Simulation summary

[rev-vdW-DF2//r2SCAN+rVV10] GaF3(01-12) at its sixfold site, ligand transfer F* + TiCl4 → Cl* + TiFCl3, which hands Cl to a top Ga atom (originally bonded to 6 F), 2.01 nm² cell (remark: r2SCAN+rVV10 missed its lab check on barriers; a higher saddle may lie on the way; a more strongly bound state lies off this path; the saddle covers only part of the step; the saddle may be that of another motion): overall barrier (largest rise from any state to a later one, desorption included) = 0.95 eV
[rev-vdW-DF2] subsurface N migration toward the (110) surface of W, 10.5 N/nm² adlayer (6/cell), weakest-bound atom, 2.15–4.3 Å deep → subsurface ≤ 2.15 Å deep, most stable site of each range, rest on the surface (remark: not checked against measurements): overall barrier (without zero-point energy) = 1.24 eV, zero-point correction to the barrier = -0.02 eV, rate prefactor (300 °C) = 6.8e+12 s⁻¹